{"compound": "ZnGaInO4", "space_group": "P2/m", "system": "N-for-O substitution (N_O), Ga and Zn arranged in rows, +1 charge state, total spin 1, oxygen site bonded to 2 Ga and 2 Zn at 1.99 Å on average, symmetry close to Cs", "method": "r2SCAN on HSE06 geometries", "remark": "this charge is never the stable one", "net spin on all the Ga atoms [electrons]": -0.01, "net spin on all the In atoms [electrons]": 0.00, "net spin on all the N atoms [electrons]": 1.38, "net spin on all the O atoms [electrons]": 0.51, "net spin on all the Zn atoms [electrons]": 0.13}